Compound	Symmetry	System	Functional	Remark	Result
CsCl-type LaAg	Pm-3m	(110) surface, 15.9 Å film	MACE-MPA-0 (machine-learned potential)	-	surface energy γ 0.71 J/m²
Au3SnBi2	Fmmm	-	DFT-HSE06	-	calculated bandgap 0.00 eV
BaMg2S3	Immm	(010) surface, 7.7 Å film	GAM	doubtful: it includes the strain energy of another functional's geometry	surface energy γ 0.38 J/m²
silver tin selenide (Ag5SnSe6)	C2/m	(0 1 0) surface plane, 11.6 Å thick film	DFT-r2SCAN	-	mean nearest-neighbour distance 2.681 Å; slab thickness between the outermost nuclei 9.557 Å; shortest interatomic contact 2.640 Å
strontium manganese nitride (Sr3MnN3)	Cmcm	neutral Sr vacancy (site 2 of 2), 28-atom supercell, elemental reference states	PET-OMat-S (machine-learned potential)	-	E_f 1.65 eV
Co3Pt2Cu7 intermetallic	P2/m	-	MACE-MPA-0 (machine-learned potential)	-	average volume per atom 12.5 Å³ per atom
Ba10Sr5O13Br2	C2/m	near configuration	DFT-PBEsol	-	E_int of the pair (< 0 for attraction) -0.447 eV
Mn2FePdCoNi	I4mm	-	DFT-r2SCAN	-	density of states N(E) averaged over approximately EF ± 0.4 eV 0.549 states/eV per atom; near-EF spin polarization -48.35 %; largest single-site spin moment (m_max) 3.894 μB; Mn2FePdNi2–Mn2FePdCo2 mixing energy (P4mm endmembers as reference) -0.169 meV atom⁻¹
FePtCu2 intermetallic	I-4m2	neutral Fe vacancy, 32-atom supercell, elemental reference states	DFT-r2SCAN	-	E_f 0.97 eV
Pt3TeS3Se2	P3m1	Sb incorporated on the S sublattice (site 1 of 3), 1 in every 12 substituted	HSE06+D3(BJ)	-	density of states N(E) averaged over approximately EF ± 0.4 eV 0.135 states/eV per atom
CdIn4Sb4S	Cm	Ge incorporated on the Sb sublattice (site 4 of 4), 1 in every 12 substituted	DFT-r2SCAN	doubtful	c-axis lattice parameter 18.70 Å
Ti4C3Bi	R-3m	-	DFT-HSE06	doubtful: it includes the strain energy of another functional's geometry	ΔHf -0.80 eV/atom
NaLiSiH6	P312	-	DFT-r2SCAN	-	unit-cell edge length a 4.652 Å; c-axis lattice parameter 4.665 Å
Pt4AuSn intermetallic	P2_1/m	(0 0 1) surface plane, 6.9 Å thick film	DFT-HSE06	-	density of states N(E) averaged over approximately EF ± 0.2 eV 0.668 states/eV per atom
beryllium zinc telluride (Be3ZnTe4)	P-43m	B incorporated on the Be sublattice, doped with 8.33% boron	DFT-HSE06	doubtful: the cells may be in different spin or electronic states, so their differences needn't come from the stated change	calculated largest spacing between adjacent energy levels near the Fermi level 1.622 eV; calculated ε(lowest unoccupied) − ε(highest occupied) 0.235 eV
hafnium aluminum nitride (Hf2AlN)	R-3m	(11-20) surface plane, 9.5 Å thick film	HISS	-	work function Φ 3.29 eV